{"compound": "Al2C2La5Y", "space_group": "I4/mmm", "method": "r2SCAN meta-GGA", "formation energy per atom [eV atom⁻¹]": -0.35}
{"compound": "Al3Cu2", "space_group": "P-3m1", "system": "uniaxial strain ε = +1% along [11-20]", "method": "r2SCAN meta-GGA", "lowest optical phonon frequency at Γ (imaginary shown as negative) [1/cm]": 123.9}
{"compound": "MgZnO2", "space_group": "P-4m2", "system": "+1% biaxial strain in the (001) plane", "method": "r2SCAN meta-GGA", "volume [Å3/atom]": 11.9}
{"compound": "MgTe6Zn5", "space_group": "P3m1", "method": "r2SCAN meta-GGA", "lowest optical phonon frequency at Γ (imaginary shown as negative) [1/cm]": 23.93, "mean κ_lat (T = 300 K) [W/mK]": 11.81, "κph(300 K) perpendicular to the c axis [W/mK]": 12.92, "mean phonon thermal conductivity κph at 300 K, excluding phonon-isotope scattering [W/mK]": 12.21}
{"compound": "K2HfCl2I4", "space_group": "C2/m", "system": "-2.4% uniaxial strain along [001]", "method": "LAK", "calculated energy band gap [eV]": 2.56}
{"compound": "GeSiW", "space_group": "I4mm", "method": "DFT-LDA", "lowest optical phonon frequency at Γ (imaginary shown as negative) [1/cm]": 187.4}
{"compound": "ScInAl2N4", "space_group": "C2/m", "system": "+1.6% biaxial strain in the (100) plane, other dimensions held", "method": "r2SCAN meta-GGA", "mean nearest-neighbour (NN) spacing [Å]": 2.134, "d_min(In–first shell) [Å]": 2.279, "longest In bond length in the first coordination shell [Å]": 2.289}
{"compound": "CuNi4Sc", "space_group": "F-43m", "system": "under 4 GPa", "method": "HSE06 hybrid DFT", "remark": "without LO-TO splitting", "highest-frequency Γ mode without LO–TO splitting [1/cm]": 407}
{"compound": "HfS4Se4Sn3", "space_group": "P3m1", "method": "r2SCAN meta-GGA", "remark": "doubtful: it includes the strain energy of another functional's geometry", "formation energy per atom [eV atom⁻¹]": -0.73}
{"compound": "HgSe", "space_group": "Pnma", "system": "-2.25% equibiaxial strain in (100), other strain components zero", "method": "HSE06+D3(BJ)", "calculated energy band gap [eV]": 0.77, "lab value": "unstrained HgSe (F-43m): band gap = 0.0 eV (zero-gap material)"}
{"compound": "Hf4FeNi", "space_group": "P4/mmm", "method": "r2SCAN meta-GGA", "average DOS within approximately ±0.2 eV of the Fermi level [states/eV per atom]": 0.946}
{"compound": "Ag2S2Sr", "space_group": "I41/amd", "method": "r2SCAN meta-GGA", "remark": "without LO-TO splitting", "highest-frequency Γ mode without LO–TO splitting [1/cm]": 339}